Simulation summary

Within rev-vdW-DF2, the (11-22) surface plane of VSi2 (vanadium disilicide) (No. 180) (outer planes as cut: VSi2/VSi2/VSi/Si at depths of 0.0/0.3/0.6/0.7 Å) (remark: not checked against measurements) is found to have a surface energy of 2.35 J/m².
The (0 1 1) surface plane of Rh2Si (No. 62) (outer planes as cut: Rh2/Rh2/Rh2/Rh2 at depths of 0.0/0.9/1.3/2.2 Å, axes: 5.5 × 3.9 × 7.4 Å) was studied in RPBE//rev-vdW-DF2 (remark: not checked against measurements), where its surface energy (at mid-range chemical potentials) equals 2.60 J/m².
a t-HfO2 (110) slab in vacuum (P42/nmc, 6 cation layers) (indexed on a 3.6 × 3.6 × 5.2 Å cell, at +1.5% biaxial strain, bare, held to its symmetry) was studied in LDA on r2SCAN+rVV10 geometries (remark: not checked against measurements; keeps its phase only while its symmetry is held), where its surface energy (mean of both faces, relative to the equally strained crystal) equals 2.33 J/m², its energy relative to the bulk monoclinic (P21/c) phase without strain equals 809.9 meV per cation and its magnitude of the difference between its faces' vacuum levels equals 0.00 eV.
a free-standing (10-10) film of 6 cation layers cut from wurtzite (P63mc) GaN (at +2% biaxial strain, bare) was studied in r2SCAN on r2SCAN+rVV10 geometries (remark: not checked against measurements), where its surface energy (mean of both faces, relative to the equally strained crystal) equals 1.73 J/m², its energy relative to the bulk wurtzite (P63mc) phase without strain equals 328.4 meV per cation, its energy of the equally strained crystal that it was cut from relative to the bulk wurtzite (P63mc) phase without strain equals 18.8 meV per cation and its magnitude of the difference between its faces' vacuum levels equals 0.01 eV.
a freestanding (-111)-oriented monoclinic ZrO2 (P21/c) thin film with a thickness of 2 cation layers (in-plane lattice relaxed, with areas as cut, bare) was studied in HSE06 on r2SCAN+rVV10 geometries (remark: not checked against measurements), where its surface energy (mean of both faces) equals 0.94 J/m², its energy relative to the bulk monoclinic (P21/c) phase equals 647.2 meV per cation and its magnitude of the difference between its faces' vacuum levels equals 0.00 eV.
Within r2SCAN+rVV10, a freestanding (011)-oriented nonpolar Pbcn Hf0.5Zr0.5O2 thin film with a thickness of 5 cation layers (indexed on a 4.9 × 5.7 × 5.2 Å cell, Hf and Zr in alternate planes, bare) (remark: not checked against measurements; it may have no barrier to the lower form; only metastable) is found to have a surface energy (mean of both faces) of 2.03 J/m², an energy relative to the bulk monoclinic (P21/c) phase of 1099.4 meV per cation, an energy above the lowest structure found for this film of 35 meV per cation and a magnitude of the difference between its faces' vacuum levels of 0.29 eV.
an unsupported MgO(110) film (NaCl structure, Fm-3m, 10 cation layers) (2×2 cell, with 2 × (O replaced by NH) on each face per 50 Å² cell) was studied in r2SCAN on r2SCAN+rVV10 geometries (remark: not checked against measurements), where its surface energy (mean of both faces, relative to the crystal and free NH3 and H2O at 0 K) equals 3.38 J/m², its energy relative to the bulk rock salt (Fm-3m) phase and free NH3 and H2O at 0 K equals 522.8 meV per cation and its energy change from the bare film (per O replaced by NH, taking up NH3 and giving off H2O, negative if favorable) equals 1.331 eV.
a free-standing wurtzite (P6_3mc) AlN(10-10) slab with 6 cation layers (2×1 cell, with 3 HF taken up on each face per 31 Å² cell) was studied in r2SCAN+rVV10 (remark: not checked against measurements), where its surface energy (mean of both faces, relative to the crystal and free HF at 0 K) equals -1.52 J/m², its energy relative to the bulk wurtzite (P63mc) phase and free HF at 0 K equals -243.7 meV per cation and its energy change from the bare film (per HF taken up, negative if favorable) equals -2.670 eV.
a free-standing (11-20) film of 3 cation layers cut from hexagonal (P-3m1) La2O3 (indexed on a 3.9 × 3.9 × 6.1 Å cell, bare) was studied in PBEsol on r2SCAN+rVV10 geometries (remark: not checked against measurements), where its surface energy (mean of both faces) equals 1.06 J/m², its energy relative to the bulk hexagonal (P-3m1) phase equals 910.6 meV per cation and its magnitude of the difference between its faces' vacuum levels equals 0.01 eV.
The (2 1 0) surface plane of AlMo3 (No. 223) (outer planes as cut: AlMo4/Mo/Al/Mo at depths of 0.0/0.6/1.1/1.7 Å) was studied in rev-vdW-DF2 (remark: not checked against measurements), where its surface energy (at mid-range chemical potentials) equals 3.32 J/m², its surface energy (Al-poor limit) equals 3.30 J/m² and its surface energy (Al-rich limit) equals 3.33 J/m².
The (1 1 0) surface plane of CoSi2 (cobalt disilicide) (fluorite structure, unreconstructed, terrace ending in a whole Si-Co-Si layer, vicinal to (111), third lowest-energy edge termination in PBEsol at midway chemical potentials, whose least coordinated atom is Co with 4 neighbours, with 1 fewer Si atom per period than the crystal and its terraces would have) was studied in RPBE on rescaled PBEsol geometries (remark: not checked against measurements), where its surface energy (chemical potentials midway between the pure elements' limits) equals 2.12 J/m².
free-standing SnO2(001) (α-PbO2-type parent phase, Pbcn, No. 60, thickness of 5 cation layers) (indexed on a 4.7 × 5.7 × 5.2 Å cell, bare) was studied in r2SCAN+rVV10 (remark: not checked against measurements), where its surface energy (mean of both faces) equals 1.90 J/m², its energy relative to the bulk rutile (P42/mnm) phase equals 683.1 meV per cation, its energy of the crystal that it was cut from relative to the bulk rutile (P42/mnm) phase equals 41.3 meV per cation and its magnitude of the difference between its faces' vacuum levels equals 0.00 eV.